First-principles data

r²SCAN on HSE06 geometries gives the N–La complex (N_{O}–La_{Zr}) in monoclinic zirconium oxide (charge +3, spin 1/2, on the O site with 3 Zr at a mean 2.09 Å, about C1 symmetry, nucleus: Zr with 7 O at 2.04 to 2.31 Å, 3.08 Å from the atom with the most spin) a ⁹¹Zr nuclear quadrupole coupling constant (NQCC) of -35.0 MHz and a net spin within the atom's Voronoi cell of 0.011 electrons. r²SCAN on HSE06 geometries predicts that the Y–Ga complex (Y_{Zr}–Ga_{Hf}) in ordered Hf0.5Zr0.5O2 [Pc, monoclinic] (polar orthorhombic phase, Hf and Zr in alternate (001) planes, charge -1, spin 1/2, about C1 symmetry, nucleus: Zr with 7 O at 2.00 to 2.30 Å, 3.15 Å from the atom with the most spin) (remark: this charge is never the stable one) has a ⁹¹Zr nuclear quadrupole coupling constant (NQCC) of 43.0 MHz and a net spin within the atom's Voronoi cell of -0.004 electrons.